* trigonal AlInPSb (space group P3m1, No. 156), -0.8% biaxial strain in the (10-10) plane: DFT (r2SCAN) lattice constant c 7.020 Å, density 4.532 g/cm³, mean distance to the nearest neighbour 2.550 Å, shortest distance from Al to its first shell of neighbours 2.504 Å, longest distance from Al to its first shell of neighbours 2.644 Å, strain normal to the (10-10) plane 0.589 %
* 24R-carborundum, +2.4% biaxial strain in the (10-10) plane, other dimensions held: DFT (PBE) mean distance to the nearest neighbour 1.911 Å, shortest distance from C to its first shell of neighbours 1.910 Å, longest distance from C to its first shell of neighbours 1.945 Å
* cubic sodium monoxide (Na2O) (space group Pn-3m, No. 224): PET-MAD-S 1.6 (machine-learned potential) elastic constant C11 28.30 GPa, elastic constant C12 35.18 GPa, elastic constant C44 12.36 GPa
* hexagonal MoWS4 (space group P-6m2, No. 187): r2SCAN+D3(BJ) lattice constant a 3.168 Å, lattice constant c 12.38 Å, density 6.298 g/cm³, mean distance to the nearest neighbour 2.402 Å